DFT results

trigonal K₂SiH₆ / rMS-RPBEl / conduction-band effective mass 0.49 mₑ
SrMgScPt₂ (space group I4̄m2, tetragonal), in the SrMgTiPt₂ lattice / hybrid DFT (HSE06) / min. optical phonon freq. at Γ (imag. as negative) 93.71 cm⁻¹
B3N2As (space group P3m1), at 2 GPa / PET-OMAD-S (machine-learned potential) / mean atomic volume 8.2 A^3/atom
Ba2SrV2O8 (space group R-3m) / PET-MAD-S 1.6 (machine-learned potential) (remark: doubtful: the cell and its end members may not have kept one structure) / mixing enthalpy with respect to R3̄m Ba₃V₂O₈ and R3̄m Sr₃V₂O₈ 15.70 meV atom⁻¹
BaAs2B2O7 (space group R32) / DFT (r2SCAN) / density 4.538 g cm⁻³ / average nearest-neighbor distance ⟨d_NN⟩ 1.631 Å / lattice parameter a 4.933 Å / c-axis lattice parameter 21.91 Å / As-site bond length averaged over the 3 nearest neighbours 1.779 Å
TiP₂O₆F₂ (space group P3̄m1, trigonal) / SevenNet-l3i5+D3(BJ) (machine-learned potential) / min. optical phonon freq. at Γ (imag. as negative) -37.61 cm⁻¹
In2Ga4As3Sb3 (space group P3m1) / DFT (r2SCAN) / mean atomic volume 27.7 A^3/atom
MoVTe₄ (space group P6̄m2, hexagonal) / optB88-vdW / largest local spin magnetic moment μ_spin 0.960 μB
BaAu₂SiSe₄ (space group I222, orthorhombic) / hybrid DFT (HSE06) / computed smallest direct gap 1.783 eV
Fr₂Ag₃I₂Br₃ (space group C2/m, monoclinic) / hybrid DFT (HSE06) / min. optical phonon freq. at Γ (imag. as negative) -39.52 cm⁻¹
WMo2Pt (space group P42/mmc) / EAM (force field) (remark: without LO-TO splitting) / maximum zone-center phonon frequency (no LO-TO splitting) 342 cm⁻¹
LuRu (space group Pm3̄m, cubic) / WC / density of electronic states g(E) within roughly 0.4 eV on either side of the Fermi level 0.994 states/eV per atom
Y₆C₃SeS₂ (space group C2/m, monoclinic) / vdW-DF3-opt1 / computed band gap 0.00 eV
InGeCrF6 (space group P3), +0.75% uniaxial strain along [11-20] / r2SCAN+rVV10 (remark: doubtful) / E_strain 0.141 meV atom⁻¹ / axial stress under uniaxial loading (tensile positive) 0.389 GPa
TiNbAlC (space group P3̄m1, trigonal) / DFT (PBEsol) / density of electronic states g(E) within roughly 0.2 eV on either side of the Fermi level 0.302 states/eV per atom / relative energy vs. the P6̄m2 polymorph 24.09 meV atom⁻¹
Cs₂SrCdCl₆ (space group Fm3̄m, cubic) / DFT-LDA (remark: doubtful: it includes the strain energy of another functional's geometry) / E_form -2.06 eV atom⁻¹
ZrZn5 (space group Cmmm) / HISS (remark: without LO-TO splitting) / maximum zone-center phonon frequency (no LO-TO splitting) 233 cm⁻¹
ZnNi2AuN (space group P4/mmm), on the lattice of MgNi2AuN / AM05 / density of electronic states g(E) within roughly 0.2 eV on either side of the Fermi level 0.681 states/eV per atom / largest local spin magnetic moment μ_spin 0.000 μB
PdAu2Zn (space group I-4m2), on the lattice of NiAu2Zn / DFT (r2SCAN) / bulk resistivity × MFP, basal plane 13.63 10⁻¹⁶ Ω m² / ρλ along the c-axis 7.092 10⁻¹⁶ Ω m²
CaLa₂Ir (space group R3m, rhombohedral) / DFT (r2SCAN) / E_form -0.49 eV atom⁻¹
AuSbSe₂ (space group R3̄m, rhombohedral) / PET-OMat-S (machine-learned potential) / C11 87.51 GPa / C12 65.04 GPa / C13 53.74 GPa / C33 74.40 GPa / C44 -2.19 GPa
Ga₅N₄As (space group Imm2, orthorhombic) / DFT (r2SCAN) / density 6.053 g cm⁻³ / average nearest-neighbor distance ⟨d_NN⟩ 2.000 Å / lattice parameter a 3.331 Å / unit-cell parameter b 16.87 Å / c-axis lattice parameter 4.682 Å / mean distance between the Ga site and its first-shell neighbors 1.987 Å
InGaPSb (space group R3m, rhombohedral) / DFT (PBEsol) / E_form -0.05 eV atom⁻¹
MnZnGe (space group P4/nmm, tetragonal) / HISS (remark: not the ground state) / min. optical phonon freq. at Γ (imag. as negative) 61.27 cm⁻¹